Relaxed structures from a DFT study of a W vacancy near the interface of amorphous Al2O3 on monolayer WSe2

They can include metastable forms and reference structures, such as a clean host or a free molecule. Learned potentials proposed many of the starting structures, and made any amorphous part.

A periodic cell (Al128H16O200Se64W31, charge -1, net moment 1 μB), relaxed in HSE06+D3(BJ):
439
Lattice="13.1978 11.4296 0 -13.1978 11.4296 0 0 0 19.3007" pbc="T T T"
Se 5.928 9.65 1.376
Se 9.147 9.559 1.529
Se 0.833 0.919 1.627
Se -4.108 3.838 1.646
Se 2.467 3.754 1.605
Se -5.754 6.636 1.597
Se 4.156 6.556 1.616
Se 7.387 6.653 1.557
Se -10.736 9.498 1.572
Se -7.429 9.498 1.566
Se -4.125 9.513 1.611
Se -0.869 9.554 1.641
Se -9.083 12.337 1.59
Se -5.771 12.355 1.604
Se 4.083 12.365 1.587
Se 7.476 12.448 1.555
Se 10.752 12.411 1.615
Se -7.423 15.119 1.586
Se -4.156 15.239 1.639
Se 2.451 15.219 1.604
Se 5.776 15.223 1.599
Se -2.49 18.106 1.621
Se 0.8 18.075 1.614
Se 4.12 18.052 1.57
Se -0.817 20.956 1.59
Se -0.82 3.86 1.681
Se -2.449 6.684 1.669
Se 0.884 6.703 1.72
Se -2.496 12.389 1.652
Se 0.795 12.377 1.66
Se -0.868 15.266 1.669
Se 2.532 9.467 1.81
W 7.439 8.652 3.126
W 5.739 5.604 3.185
W -9.083 8.533 3.21
W -5.795 8.547 3.233
W -7.432 11.393 3.24
W 5.812 11.449 3.151
W 9.088 11.439 3.217
W 2.474 17.121 3.245
W 5.773 17.128 3.244
W -2.466 20.01 3.244
W 0.822 19.993 3.243
W 0.826 2.822 3.287
W -2.47 2.866 3.295
W 2.522 5.583 3.325
W -4.117 5.724 3.296
W -0.819 5.735 3.336
W -2.498 8.581 3.303
W 0.773 8.68 3.319
W -10.717 11.385 3.25
W -4.151 11.411 3.277
W -0.861 11.443 3.315
W 12.375 11.412 3.266
W 2.44 11.462 3.307
W -9.088 14.224 3.262
W -5.786 14.246 3.279
W -2.517 14.298 3.302
W 0.801 14.306 3.289
W 4.115 14.274 3.25
W 7.436 14.303 3.265
W -4.157 17.16 3.252
W -0.859 17.162 3.292
Se 5.646 9.435 4.594
Se 7.327 6.728 4.807
Se 9.043 9.522 4.841
Se 0.833 0.904 4.911
Se -4.131 3.806 4.945
Se 4.088 6.566 4.87
Se -5.798 6.665 4.912
Se 0.889 6.696 4.914
Se -10.705 9.474 4.882
Se -7.458 9.484 4.87
Se -4.188 9.498 4.909
Se -9.071 12.323 4.912
Se -5.806 12.343 4.924
Se -2.53 12.389 4.949
Se 0.797 12.425 4.948
Se 4.164 12.35 4.883
Se 7.419 12.362 4.871
Se 10.707 12.363 4.912
Se -7.446 15.197 4.918
Se 2.479 15.233 4.924
Se 5.763 15.23 4.908
Se -4.173 15.264 4.935
Se -0.853 15.257 4.949
Se -2.524 18.126 4.922
Se 0.832 18.091 4.894
Se 4.123 18.075 4.884
Se -0.824 20.941 4.908
Se 2.471 3.693 4.963
Se -0.812 3.799 4.957
Se -2.483 6.685 4.97
Se -0.891 9.561 4.982
Se 2.396 9.603 5.005
H 1.746 10.35 6.92
H 1.37 7.351 7.047
H 1.372 18.834 7.043
H -11.481 11.069 7.084
H -3.662 6.232 7.442
H -3.67 17.651 7.428
H 7.426 8.566 7.628
O -0.842 12.016 7.718
O 12.349 12.02 7.695
H -5.76 8.499 7.762
O -6.237 9.34 7.821
O 6.938 9.387 7.775
O -3.483 10.276 7.792
O 9.704 10.281 7.774
O -11.72 10.515 7.83
O 1.393 2.252 7.934
O -3.757 5.428 7.95
O 1.489 10.457 7.862
O 1.38 13.752 7.948
O -3.757 16.855 7.95
O 1.307 7.542 7.999
O 1.31 19.007 7.996
O 6.846 6.089 8.136
O 4.206 7.492 8.13
Al -2.56 11.835 8.08
Al 10.631 11.838 8.055
O 4.207 18.921 8.121
O -6.345 6.116 8.156
O -4.094 12.56 8.242
O 9.105 12.571 8.225
O -6.581 11.869 8.327
O -6.141 14.8 8.328
O 7.055 14.817 8.321
O -1.551 3.232 8.363
O -1.19 6.004 8.368
O -1.062 8.964 8.387
Al -5.162 10.879 8.385
Al 8.025 10.897 8.372
O 6.625 11.92 8.354
O -8.92 13.351 8.404
O 4.273 13.357 8.398
O -1.566 14.656 8.367
O -1.184 17.434 8.359
O -1.071 20.397 8.363
Al -0.233 2.176 8.465
O 4.372 4.712 8.536
Al -7.891 8.919 8.499
Al 5.311 8.918 8.486
Al -0.237 13.612 8.474
O 4.378 16.15 8.534
O -8.976 10.292 8.615
O 4.236 10.292 8.632
Al -0.175 10.549 8.597
Al -0.198 21.988 8.594
Al -7.835 14.714 8.706
Al 5.362 14.715 8.7
Al -0.344 18.815 8.742
Al -2.297 4.733 8.84
Al -5.271 4.95 8.822
Al -0.34 7.378 8.75
Al -2.294 16.166 8.838
Al -5.272 16.373 8.819
Al 5.347 6.286 8.884
Al 5.347 17.72 8.899
Al -8.147 11.833 8.989
Al 5.045 11.841 8.991
Al 2.716 18.741 9.046
Al 2.714 7.31 9.051
Al -2.627 9.451 9.084
Al 10.56 9.452 9.062
Al -10.593 13.437 9.081
Al 2.597 13.438 9.067
Al -4.951 13.754 9.116
Al 8.232 13.751 9.103
Al -10.754 10.272 9.368
Al 2.448 10.269 9.377
O -3.906 3.693 9.54
O -3.905 15.127 9.547
O 11.349 11.03 9.65
O -1.854 11.03 9.67
O -7.293 7.999 9.834
O 5.934 7.999 9.815
O 2.308 5.833 9.893
O -3.442 8.202 9.9
O 2.303 17.264 9.88
O -3.434 19.637 9.897
O -10.502 11.899 10.016
O 2.699 11.906 10.009
O 0.718 21.509 10.033
O 0.714 10.124 10.073
O -4.841 10.465 10.12
O 8.356 10.468 10.105
O -0.057 1.726 10.235
Al 3.596 4.594 10.2
O 2.86 8.659 10.214
O -0.061 13.161 10.246
Al 3.592 16.022 10.194
O 2.868 20.09 10.207
O 2.464 3.171 10.438
O 2.472 14.598 10.441
O 0.114 7.411 10.492
O -7.931 14.793 10.529
O 5.275 14.791 10.524
O 0.107 18.838 10.485
O 4.91 5.899 10.643
O -5.618 5.002 10.668
O -2.578 5.487 10.668
O -8.114 12.041 10.732
O 5.081 12.048 10.735
O -5.477 13.15 10.651
O 7.733 13.159 10.654
O -5.619 16.434 10.665
O -2.574 16.92 10.664
O 4.901 17.321 10.651
Al 0.997 5.958 11.138
Al -4.677 8.944 11.13
Al 8.514 8.945 11.12
Al 11.941 12.137 11.149
Al 0.995 17.386 11.132
Al -3.987 4.416 11.242
Al -1.26 12.134 11.156
Al -3.986 15.855 11.245
O 0.043 4.438 11.27
Al -2.525 7.235 11.295
O 0.045 15.866 11.271
Al -2.523 18.668 11.293
Al -0.033 9.2 11.387
Al 8.546 11.693 11.446
Al -0.03 20.624 11.38
Al 0.89 2.778 11.501
Al -7.465 7.639 11.504
Al 5.731 7.637 11.486
Al -4.654 11.694 11.452
Al -7.066 13.218 11.544
Al 6.139 13.221 11.535
Al 0.899 14.205 11.499
Al -7.193 16.156 11.58
Al 6.003 16.152 11.58
O -1.753 8.834 11.715
Al -9.695 12.022 11.659
Al 3.498 12.031 11.656
O -2.978 12.339 11.665
O 10.226 12.336 11.658
O -1.748 20.265 11.722
O -4.138 7.433 11.986
Al 2.974 8.665 12.002
O -6.311 8.902 12.021
O 6.883 8.903 12.016
O -4.139 18.866 11.977
Al 2.977 20.086 11.997
O -2.78 3.454 12.163
Al -1.494 4.701 12.176
O -2.783 14.888 12.167
Al -1.493 16.129 12.176
O -0.578 22.246 12.24
O -0.603 10.81 12.268
O -9.611 10.341 12.396
O 3.583 10.35 12.399
O 1.99 6.182 12.51
O -4.138 10.068 12.495
O 9.06 10.07 12.482
O 7.046 11.839 12.547
O -11.346 12.418 12.538
O 1.841 12.424 12.536
O 1.995 17.613 12.5
O 1.298 20.278 12.544
O -0.663 1.825 12.645
O -6.781 6.334 12.636
O 6.415 6.336 12.631
O -8.837 7.771 12.625
O 4.361 7.774 12.614
O 1.295 8.851 12.552
O -6.152 11.839 12.555
O -6.617 14.69 12.635
O 6.576 14.69 12.635
O -1.552 6.45 12.663
O -0.675 13.25 12.656
O -1.552 17.879 12.661
O -8.912 13.295 12.794
O 4.276 13.3 12.797
O 4.497 4.742 13.008
O 4.496 16.173 13.014
O 1.775 3.434 13.061
O -4.486 5.08 13.119
Al -2.373 9.991 13.071
Al 10.815 9.984 13.069
O 1.774 14.867 13.063
O -4.488 16.517 13.117
Al -5.127 18.155 13.149
Al -5.124 6.719 13.156
Al -2.622 13.332 13.223
Al 10.575 13.332 13.217
Al 0.301 0.49 13.467
Al 0.296 11.922 13.476
Al -5.834 9.634 13.596
Al 7.348 9.636 13.596
Al 2.618 5.08 13.714
Al 2.618 16.512 13.713
O -0.994 4.264 13.829
Al 4.976 6.444 13.785
O -4.487 13.613 13.776
O 8.711 13.611 13.771
O -0.996 15.693 13.83
Al 4.978 17.868 13.792
Al -10.477 13.374 13.879
Al 2.717 13.376 13.881
Al -8.02 14.62 13.899
Al 5.172 14.617 13.898
Al -5.273 15.173 13.874
Al 7.919 15.169 13.872
O 10.797 11.492 14.043
Al -9.265 10.37 14.123
Al 3.932 10.377 14.126
O -2.418 11.494 14.053
Al -5.704 12.412 14.137
Al 7.491 12.411 14.131
Al -1.405 7.057 14.288
O -5.322 8.013 14.341
O 7.875 8.016 14.336
Al 1.169 8.961 14.288
Al -1.407 18.485 14.285
Al 1.168 20.389 14.28
Al 0.468 3.532 14.369
O -2.231 8.678 14.374
Al 0.468 14.964 14.369
O -2.236 20.104 14.371
O -7.637 9.952 14.607
O 5.563 9.957 14.607
O 0.484 10.538 14.7
O 0.484 21.966 14.693
O 0.926 1.846 14.846
O 3.556 6.169 14.819
O -10.331 9.093 14.827
O 2.869 9.096 14.828
O -5.29 10.852 14.785
O 7.917 10.855 14.774
O 0.923 13.278 14.848
O -6.663 15.716 14.839
O 6.535 15.72 14.84
O 3.554 17.6 14.825
O 3.648 3.188 14.935
O 0.198 7.635 14.935
O -9.883 11.877 14.851
O 3.31 11.882 14.854
O -7.073 13.22 14.914
O 6.125 13.224 14.909
O 3.645 14.622 14.938
O 0.197 19.066 14.93
O -2.23 2.304 14.974
O 1.398 4.882 15.035
O -2.231 13.735 14.984
O 1.394 16.319 15.031
Al -1.997 4.045 15.318
Al -1.997 15.476 15.32
O -7.364 6.935 15.432
O 5.835 6.932 15.426
O -2.105 5.932 15.473
O -2.105 17.362 15.472
Al -2.574 12.064 15.728
Al 10.628 12.063 15.722
O -3.789 4.166 15.916
O -3.795 15.597 15.907
Al -5.644 7.627 16.076
Al 7.553 7.627 16.071
Al -2.64 8.934 16.114
Al -2.642 20.362 16.111
O -0.402 3.592 16.24
O -0.399 15.024 16.242
Al 4.394 6.421 16.324
Al 4.394 17.851 16.328
Al -7.439 10.144 16.378
Al 5.758 10.143 16.386
O -4.253 12.615 16.398
O 8.953 12.615 16.396
O -3.796 7.694 16.512
O -3.285 10.462 16.537
O 9.916 10.463 16.526
Al 0.19 10.562 16.521
Al -4.973 10.898 16.532
Al 8.225 10.896 16.526
O -0.965 11.93 16.525
O 12.237 11.934 16.523
Al -6.583 16.12 16.535
Al 6.618 16.119 16.537
O -3.796 19.122 16.509
Al 0.189 21.993 16.515
Al 0.265 1.838 16.645
Al -10.174 8.957 16.641
Al 3.025 8.96 16.645
Al -9.995 11.947 16.619
Al 3.202 11.95 16.623
Al 0.258 13.264 16.642
Al 3.616 3.478 16.694
Al 0.883 4.802 16.707
Al -3.553 5.921 16.662
Al -7.124 13.187 16.684
Al 6.074 13.187 16.68
Al 3.62 14.911 16.697
Al 0.885 16.235 16.706
Al -3.557 17.35 16.656
Al 0.182 7.797 16.757
O -6.032 9.207 16.807
O 7.173 9.211 16.792
O -5.44 17.399 16.85
Al 0.18 19.229 16.751
O -5.439 5.97 16.854
O -1.05 9.059 16.878
O -9.138 10.384 16.94
O 4.058 10.389 16.937
O -1.05 20.491 16.872
O 4.844 4.784 16.969
O 1.337 9.162 16.978
Al -4.238 14.239 16.992
Al 8.962 14.237 16.997
O 4.849 16.218 16.975
O 1.337 20.592 16.979
O -6.613 11.573 17.069
O 6.589 11.576 17.055
O -11.697 11.922 17.06
O 1.498 11.927 17.06
O -8.875 13.295 17.137
O 4.325 13.298 17.136
O -6.051 14.525 17.232
O 7.149 14.524 17.23
O 2.033 3.631 17.344
O 3.744 7.603 17.323
O 3.744 19.033 17.332
O 2.042 15.081 17.35
O 0.376 17.695 17.448
O 0.376 6.261 17.451
O -2.749 16.889 18.145
O -2.977 2.849 18.204
O -2.752 5.471 18.158
O -2.979 14.274 18.198
H -1.853 17.224 18.235
H -1.419 2.338 18.344
H -1.856 5.804 18.25
H -1.419 13.765 18.345
O -0.427 2.143 18.391
H -2.803 3.804 18.383
O -0.429 13.567 18.388
H -2.802 15.229 18.377
H -0.039 2.829 18.945
H -0.034 14.244 18.95

A periodic cell (Al128H16O200Se64W31, charge -2, net moment 2 μB), relaxed in HSE06+D3(BJ):
439
Lattice="13.1978 11.4296 0 -13.1978 11.4296 0 0 0 19.3007" pbc="T T T"
Se 5.947 9.607 1.383
Se 9.149 9.515 1.548
Se 0.825 0.873 1.644
Se 2.45 3.709 1.629
Se -5.769 6.587 1.606
Se 7.354 6.602 1.596
Se -10.749 9.45 1.586
Se -7.446 9.452 1.576
Se -4.143 9.469 1.617
Se -9.097 12.298 1.605
Se -5.791 12.314 1.616
Se 4.075 12.295 1.606
Se 7.488 12.41 1.556
Se 10.753 12.366 1.634
Se -7.446 15.107 1.619
Se 2.437 15.165 1.615
Se 5.764 15.169 1.606
Se 0.784 18.026 1.631
Se 4.104 18.001 1.582
Se -2.508 18.06 1.648
Se -0.824 20.91 1.61
Se -4.112 3.794 1.658
Se -0.828 3.808 1.701
Se -2.463 6.639 1.684
Se 0.847 6.648 1.716
Se 4.114 6.568 1.69
Se -0.875 9.506 1.653
Se -2.518 12.347 1.665
Se 0.761 12.345 1.659
Se -4.174 15.198 1.659
Se -0.888 15.223 1.689
Se 2.477 9.472 1.762
W 7.442 8.602 3.139
W -9.096 8.482 3.22
W -5.81 8.5 3.241
W 5.852 11.403 3.163
W 9.085 11.402 3.234
W -2.478 2.821 3.313
W 0.818 2.77 3.308
W 2.487 5.562 3.323
W 5.706 5.575 3.254
W -4.132 5.679 3.306
W -0.834 5.687 3.35
W -2.518 8.541 3.31
W 0.748 8.592 3.333
W -10.726 11.337 3.265
W -7.45 11.346 3.252
W -4.172 11.362 3.287
W -0.877 11.402 3.322
W 2.389 11.399 3.286
W 12.373 11.365 3.288
W -9.102 14.178 3.284
W -5.802 14.198 3.294
W 4.104 14.221 3.255
W -2.536 14.252 3.32
W 0.785 14.257 3.302
W 7.43 14.259 3.274
W -4.176 17.113 3.279
W -0.872 17.116 3.313
W 2.461 17.069 3.257
W 5.759 17.075 3.252
W 0.813 19.944 3.261
W -2.47 19.968 3.267
Se 5.637 9.415 4.58
Se 7.319 6.694 4.843
Se 0.832 0.858 4.931
Se -5.815 6.617 4.919
Se 0.864 6.638 4.935
Se -10.713 9.424 4.895
Se -7.473 9.434 4.88
Se -4.205 9.451 4.918
Se 9.036 9.483 4.858
Se -9.085 12.276 4.928
Se -5.823 12.293 4.936
Se 4.145 12.273 4.864
Se 7.425 12.33 4.892
Se 10.703 12.319 4.931
Se -7.456 15.135 4.942
Se 2.472 15.176 4.933
Se 5.748 15.174 4.915
Se 0.825 18.039 4.911
Se 4.111 18.023 4.893
Se -2.536 18.081 4.941
Se -0.827 20.893 4.93
Se 2.462 3.672 4.975
Se -4.142 3.766 4.956
Se -0.822 3.753 4.975
Se 4.094 6.478 4.959
Se -2.501 6.644 4.977
Se -0.902 9.512 4.984
Se 2.395 9.527 4.981
Se -2.548 12.337 4.961
Se 0.784 12.37 4.955
Se -4.192 15.214 4.954
Se -0.867 15.207 4.964
H 1.755 10.303 6.905
H 1.369 7.331 7.042
H 1.368 18.816 7.041
H -11.475 11.026 7.061
H -3.659 6.212 7.413
H -3.672 17.634 7.405
H 7.428 8.618 7.546
H -5.754 8.516 7.737
O -0.832 12.016 7.716
O 12.361 12.022 7.697
O -6.234 9.353 7.82
O 6.937 9.421 7.766
O -3.482 10.274 7.787
O 9.707 10.287 7.773
O 1.501 10.445 7.847
O -11.716 10.509 7.834
O 1.394 2.264 7.942
O -3.756 5.426 7.949
O 1.381 13.759 7.95
O 1.309 7.534 7.993
Al 10.637 11.845 8.03
O -3.754 16.854 7.952
O 1.309 19.002 7.992
O 6.847 6.085 8.139
O 4.21 7.5 8.135
Al -2.556 11.834 8.053
O 4.208 18.926 8.12
O -6.343 6.12 8.162
O -4.088 12.559 8.243
O 9.112 12.575 8.227
O -6.573 11.882 8.339
O -6.138 14.8 8.33
O 7.052 14.824 8.32
O -1.555 3.226 8.373
O -1.188 5.999 8.379
O -1.059 8.962 8.386
Al -5.156 10.886 8.382
Al 8.033 10.912 8.37
O 6.641 11.953 8.378
O -8.917 13.355 8.406
O 4.274 13.363 8.399
O -1.565 14.655 8.371
O -1.179 17.432 8.369
O -1.068 20.4 8.369
Al -0.23 2.179 8.466
O 4.37 4.716 8.54
Al -7.887 8.924 8.492
Al 5.32 8.923 8.479
Al -0.235 13.612 8.471
O 4.376 16.157 8.534
O -8.97 10.298 8.618
O 4.249 10.3 8.635
Al -0.166 10.544 8.582
Al -0.194 21.99 8.595
Al -0.337 7.376 8.744
Al -7.833 14.721 8.698
Al 5.36 14.722 8.694
Al -0.343 18.817 8.742
Al -2.3 4.729 8.838
Al -5.27 4.95 8.82
Al -2.293 16.165 8.836
Al -5.269 16.372 8.818
Al 5.347 6.287 8.876
Al 5.348 17.726 8.898
Al 2.715 7.313 9.046
Al -8.143 11.839 8.99
Al 5.052 11.851 8.992
Al 2.716 18.744 9.042
Al -2.622 9.456 9.08
Al 10.562 9.462 9.062
Al -10.589 13.442 9.081
Al 2.599 13.443 9.066
Al 8.22 13.746 9.098
Al -4.949 13.752 9.113
Al -10.749 10.277 9.367
Al 2.455 10.272 9.366
O -3.913 3.692 9.538
O -3.903 15.126 9.547
O 11.353 11.036 9.647
O -1.852 11.033 9.662
O -7.293 8.006 9.831
O 5.947 8.009 9.81
O 2.314 5.839 9.897
O -3.438 8.208 9.899
O 2.307 17.268 9.882
O -3.43 19.645 9.899
O -10.499 11.904 10.016
O 2.7 11.909 10.005
O 0.722 21.517 10.036
O 0.718 10.13 10.065
O -4.839 10.468 10.118
O 8.357 10.475 10.104
O -0.053 1.73 10.238
Al 3.6 4.598 10.202
O 2.862 8.665 10.209
O -0.058 13.165 10.245
Al 3.595 16.025 10.195
O 2.868 20.094 10.205
O 2.469 3.175 10.441
O 2.473 14.601 10.442
O 0.118 7.416 10.488
O -7.926 14.798 10.527
O 5.274 14.798 10.522
O 0.111 18.844 10.486
O 4.917 5.907 10.64
O -5.617 5.006 10.669
O -2.581 5.486 10.668
O -8.112 12.046 10.734
O 5.082 12.057 10.737
O -5.471 13.155 10.653
O 7.739 13.169 10.662
O -5.614 16.435 10.666
O -2.575 16.923 10.666
O 4.905 17.328 10.65
Al 0.998 5.963 11.136
Al -4.675 8.947 11.126
Al 8.512 8.95 11.116
Al -1.259 12.133 11.145
Al 11.942 12.139 11.145
Al 0.997 17.39 11.131
Al -3.989 4.412 11.238
Al -3.985 15.855 11.243
O 0.043 4.442 11.268
Al -2.524 7.238 11.291
O 0.046 15.872 11.27
Al -2.524 18.673 11.292
Al -0.029 9.204 11.379
Al -4.651 11.697 11.449
Al 8.548 11.698 11.446
Al -0.029 20.628 11.379
Al 0.892 2.784 11.498
Al -7.464 7.641 11.5
Al 5.733 7.638 11.477
Al -7.061 13.223 11.541
Al 6.142 13.225 11.537
Al 0.898 14.209 11.496
Al -7.189 16.159 11.577
Al 6.005 16.157 11.578
O -1.748 8.835 11.714
Al -9.693 12.027 11.659
Al 3.498 12.037 11.654
O -2.975 12.34 11.662
O 10.229 12.336 11.66
O -1.745 20.268 11.725
O -4.136 7.437 11.982
Al 2.978 8.676 11.995
O -6.309 8.904 12.018
O 6.882 8.906 12.016
O -4.141 18.869 11.974
Al 2.978 20.092 11.994
O -2.779 3.455 12.162
Al -1.495 4.704 12.173
O -2.781 14.89 12.166
Al -1.493 16.134 12.173
O -0.578 22.25 12.24
O -0.601 10.814 12.261
O -9.608 10.345 12.394
O 3.587 10.357 12.398
O 1.984 6.183 12.511
O 1.299 8.858 12.547
O -4.136 10.07 12.493
O 9.061 10.073 12.48
O 7.046 11.841 12.549
O -11.344 12.418 12.54
O 1.843 12.427 12.534
O 1.995 17.617 12.5
O 1.301 20.283 12.544
O -0.662 1.828 12.647
O -6.781 6.338 12.636
O 6.415 6.34 12.629
O -8.837 7.776 12.622
O 4.361 7.778 12.607
O -6.149 11.84 12.553
O -6.616 14.694 12.635
O 6.576 14.694 12.636
O -1.551 6.453 12.659
O -0.674 13.254 12.653
O -1.553 17.884 12.66
O -8.912 13.299 12.794
O 4.275 13.305 12.798
O 4.497 4.745 13.003
O 4.496 16.177 13.012
O 1.774 3.436 13.059
O -4.485 5.083 13.12
Al -2.369 9.994 13.067
Al 10.816 9.988 13.068
O 1.773 14.87 13.061
O -4.486 16.52 13.119
Al -5.127 18.158 13.147
Al -5.122 6.722 13.153
Al -2.617 13.334 13.219
Al 10.577 13.334 13.216
Al 0.302 0.494 13.467
Al 0.296 11.925 13.471
Al -5.831 9.639 13.591
Al 7.347 9.639 13.594
Al 2.616 5.082 13.713
Al 2.617 16.514 13.712
O -0.995 4.268 13.826
Al 4.974 6.449 13.779
O -4.485 13.616 13.772
O 8.71 13.615 13.767
O -0.996 15.698 13.827
Al 4.977 17.873 13.789
Al -10.478 13.377 13.88
Al 2.716 13.379 13.881
Al -8.019 14.624 13.896
Al 5.173 14.621 13.897
Al -5.27 15.177 13.878
Al 7.921 15.172 13.876
O -2.414 11.496 14.05
O 10.799 11.494 14.044
Al -9.263 10.374 14.122
Al 3.934 10.382 14.126
Al -5.701 12.415 14.135
Al 7.494 12.413 14.133
Al -1.404 7.059 14.284
O -5.32 8.016 14.337
O 7.875 8.019 14.334
Al 1.17 8.965 14.284
Al -1.408 18.489 14.284
Al 1.169 20.393 14.28
Al 0.466 3.533 14.367
O -2.232 8.68 14.371
Al 0.467 14.967 14.368
O -2.238 20.108 14.372
O -7.635 9.955 14.603
O 5.564 9.961 14.606
O 0.484 10.542 14.694
O 0.485 21.97 14.691
O 0.932 1.85 14.847
O 3.555 6.172 14.813
O -10.329 9.096 14.825
O 2.871 9.1 14.824
O -5.287 10.855 14.782
O 7.92 10.855 14.773
O 0.925 13.282 14.846
O -6.665 15.718 14.838
O 6.533 15.724 14.839
O 3.554 17.603 14.822
O 3.649 3.192 14.932
O 0.199 7.639 14.929
O -9.88 11.879 14.851
O 3.311 11.887 14.854
O -7.071 13.222 14.912
O 6.127 13.228 14.908
O 3.645 14.627 14.937
O 0.197 19.071 14.927
O -2.232 2.308 14.969
O 1.398 4.882 15.033
O -2.23 13.738 14.979
O 1.394 16.322 15.029
Al -1.999 4.048 15.316
Al -1.998 15.479 15.318
O -7.367 6.943 15.427
O 5.832 6.936 15.42
O -2.109 5.935 15.468
O -2.108 17.364 15.469
Al -2.571 12.068 15.725
Al 10.633 12.07 15.723
O -3.795 4.168 15.909
O -3.799 15.597 15.9
Al -5.644 7.63 16.071
Al 7.552 7.63 16.067
Al -2.639 8.937 16.111
Al -2.642 20.367 16.112
O -0.407 3.595 16.235
O -0.4 15.028 16.237
Al 4.392 6.423 16.319
Al 4.394 17.854 16.326
Al -7.437 10.147 16.375
Al 5.759 10.144 16.387
O -4.253 12.618 16.391
O 8.95 12.619 16.387
O -3.796 7.697 16.508
O -3.282 10.466 16.532
O 9.92 10.469 16.527
Al 0.192 10.567 16.518
Al -4.971 10.901 16.53
Al 8.227 10.899 16.525
O -0.962 11.936 16.52
O 12.245 11.946 16.52
Al -6.587 16.121 16.535
Al 6.618 16.119 16.537
O -3.796 19.125 16.507
Al 0.193 22.002 16.515
Al -10.172 8.96 16.64
Al 3.025 8.965 16.644
Al -9.991 11.947 16.62
Al 3.203 11.953 16.625
Al 0.263 13.27 16.645
Al 0.282 1.85 16.654
Al 3.612 3.475 16.692
Al 0.878 4.798 16.705
Al -3.557 5.923 16.656
Al -7.122 13.189 16.682
Al 6.076 13.189 16.68
Al 3.619 14.912 16.696
Al 0.884 16.237 16.704
Al -3.56 17.352 16.652
Al 0.181 19.234 16.749
O -5.442 5.974 16.845
Al 0.185 7.8 16.753
O -6.03 9.211 16.802
O 7.175 9.213 16.788
O -5.442 17.401 16.839
O -1.049 9.061 16.872
O -9.134 10.385 16.937
O 4.06 10.392 16.933
O -1.048 20.496 16.869
O 4.838 4.785 16.962
O 1.337 9.167 16.967
Al -4.238 14.241 16.99
Al 8.963 14.238 16.995
O 4.848 16.221 16.972
O 1.339 20.596 16.974
O -6.611 11.575 17.064
O 6.59 11.578 17.052
O -11.692 11.921 17.059
O 1.499 11.93 17.056
O -8.872 13.296 17.134
O 4.326 13.302 17.134
O -6.051 14.528 17.229
O 7.15 14.526 17.229
O 2.017 3.601 17.323
O 3.744 7.606 17.315
O 2.038 15.074 17.341
O 3.744 19.035 17.329
O 0.388 6.264 17.442
O 0.385 17.701 17.442
O -2.766 16.881 18.141
O -2.97 2.839 18.193
O -2.772 5.459 18.151
O -2.975 14.27 18.19
H -1.407 2.332 18.35
H -1.901 5.829 18.305
H -1.419 13.766 18.345
H -1.891 17.246 18.282
O -0.415 2.143 18.393
H -2.799 3.792 18.384
O -0.427 13.57 18.384
H -2.804 15.222 18.382
H -0.032 2.804 18.98
H -0.036 14.227 18.971
